First-principles data

ordered SrTe0.75Se0.25 (space group Pm-3m); RPBE (remark: doubtful: it includes the strain energy of another functional's geometry); formation energy: -1.75 eV atom⁻¹
tetragonal BaC2 (space group I4/mmm); WC; formation energy: 0.13 eV atom⁻¹; vs experiment: formation enthalpy -17.7 kcal/mol (298 K)
scandium gallium aluminum oxide ScGaAl2O6 (space group R3); MACE-MPA-0 (machine-learned potential); formation energy: -2.95 eV atom⁻¹
Ga2LaN12Sc8Y (space group C2/m); r²SCAN; formation energy: -1.60 eV atom⁻¹
GeSc2Te4 (space group I-4m2); SevenNet-0 (machine-learned potential); formation energy: -0.85 eV atom⁻¹
C5PbSi5Sn (space group P3m1); MACE-MPA-0 (machine-learned potential); formation energy: 0.17 eV atom⁻¹
ordered AlP0.5Sb0.5 (space group P-4m2); MACE-MPA-0+D3(BJ) (machine-learned potential); formation energy: -0.27 eV atom⁻¹
thallium indium telluride TlInTe5 (space group C2); PW91 (remark: doubtful: it includes the strain energy of another functional's geometry); formation energy: -0.11 eV atom⁻¹